- CuAu-ordered AlCuS2: DFT-r2SCAN (remark: signs depend on the cell's orientation) e15 component of the piezoelectric stress tensor -0.08 C/m², e31 component of the piezoelectric stress tensor -0.12 C/m²